1. KNaEuNbO5 (P4/nmm): DFT-r2SCAN formation energy -2.77 eV/atom
2. BeIrSbS2 (Pca21): r2SCAN+rVV10 formation energy -0.77 eV/atom
3. CdZnSb2 (P21/c): DFT-r2SCAN formation energy -0.08 eV/atom
4. Dy2IrAu (Fm-3m): DFT-r2SCAN formation energy -0.93 eV/atom
5. Ag3Au3In (Cm): DFT-r2SCAN formation energy -0.09 eV/atom
6. rhombohedral BaTiO3 (R3m): DFT-HSE06 formation energy -3.23 eV/atom [lab value: BaTiO3 (P4mm): formation enthalpy = -1659.8 kJ/mol, or -3.4405 eV/atom (298 K)]
7. LaIn3S6 (P21/m): DFT-HSE06 formation energy -1.09 eV/atom
8. In8Pb2Sn (C2/m): DFT-r2SCAN formation energy 0.03 eV/atom
9. Y2NbRu2 (C2/c): DFT-r2SCAN formation energy -0.34 eV/atom
10. Ba3Lu2YInO9 (R3): DFT-r2SCAN formation energy -3.18 eV/atom
11. CaLa(PO4)F2 (Cc): DFT-r2SCAN formation energy -3.56 eV/atom
12. Ga5P3Se3 (Pmm2): r2SCAN+rVV10 formation energy -0.59 eV/atom